1. anatase TiO2:Ga,Mo (2 Ga and 1 Mo at Ti sites, 16-formula-unit cell), most stable configuration found, cell and ions fully relaxed, P-4m2 symmetry: r²SCAN+rVV10 (remark: not checked against measurements) average bond length at the Ti sites 1.944 angstrom, shortest bond distance involving titanium 1.902 angstrom, effective CN of Ti atoms 5.9, maximum displacement d_max of Ti from its ideal site 0.09 angstrom, average bond length at the Ga sites 1.968 angstrom, shortest bond distance involving gallium 1.924 angstrom
2. rutile-structured TiO2 with Ti-site Sn substitution (1 in 8 f.u.), fully strained epitaxial (110) film on IrO2, P1 phase: r²SCAN+rVV10 (remark: not checked against measurements) average bond length at the Ti sites 1.958 angstrom, shortest bond distance involving titanium 1.861 angstrom, effective CN of Ti atoms 5.6, maximum displacement d_max of Ti from its ideal site 0.15 angstrom, average bond length at the Sn sites 2.049 angstrom, shortest bond distance involving tin 1.984 angstrom
3. alpha-PbO2-type polymorph of TiO2 with 1 scandium and 1 antimony co-substituted for titanium in every 8 formula units, lowest-energy configuration found, zero stress, space group C2: r²SCAN+rVV10 (remark: not checked against measurements; the α-PbO2-type cell's phonons weren't tested) average bond length at the Ti sites 1.937 angstrom, effective CN of Ti atoms 5.4, average bond length at the Sb sites 1.993 angstrom, effective CN of Sb atoms 6, average bond length at the Sc sites 2.084 angstrom, effective CN of Sc atoms 5.9
4. rutile-structured TiO2 with Ti-site Zr substitution (1 in 8 f.u.), (110) thin film, +2% in-plane biaxial strain, Cm symmetry: r²SCAN+rVV10 (remark: not checked against measurements; for one orientation of the dopants; its symmetry isn't settled) average bond length at the Ti sites 1.950 angstrom, shortest bond distance involving titanium 1.808 angstrom, effective CN of Ti atoms 5.4, maximum displacement d_max of Ti from its ideal site 0.26 angstrom, average bond length at the Zr sites 2.092 angstrom, shortest bond distance involving zirconium 2.089 angstrom
5. rutile TiO2 with 2 Al for Ti and 1 O vacancy in 16 formula units, one quasi-random cell, stress-free, space group Cm: r²SCAN+rVV10 (remark: not checked against measurements) average bond length at the Ti sites 1.936 angstrom, shortest bond distance involving titanium 1.742 angstrom, effective CN of Ti atoms 5.6, maximum displacement d_max of Ti from its ideal site 0.40 angstrom, average bond length at the Al sites 1.904 angstrom, shortest bond distance involving aluminum 1.854 angstrom
6. anatase TiO2 with 1 Si for Ti in 8 formula units, stress-free, space group P-42m: r²SCAN+rVV10 (remark: not checked against measurements) average bond length at the Ti sites 1.940 angstrom, effective CN of Ti atoms 5.9, average bond length at the Si sites 1.801 angstrom, effective CN of Si atoms 6
7. anatase TiO2 with 1 Be_Ti + 1 Be_i per 8 f.u., lowest-energy configuration found, zero stress, space group P1: r²SCAN+rVV10 (remark: not checked against measurements) average bond length at the Ti sites 1.943 angstrom, shortest bond distance involving titanium 1.800 angstrom, effective CN of Ti atoms 5.8, maximum displacement d_max of Ti from its ideal site 0.16 angstrom, average bond length at the Be sites 1.552 angstrom, shortest bond distance involving beryllium 1.521 angstrom
8. anatase TiO2:In,Ta (2 In and 2 Ta at Ti sites, 8-formula-unit cell), most stable configuration found, cell and ions fully relaxed, P-1 symmetry: r²SCAN+rVV10 (remark: not checked against measurements) average bond length at the Ti sites 1.957 angstrom, shortest bond distance involving titanium 1.843 angstrom, effective CN of Ti atoms 5.8, maximum displacement d_max of Ti from its ideal site 0.17 angstrom, average bond length at the In sites 2.118 angstrom, shortest bond distance involving indium 2.078 angstrom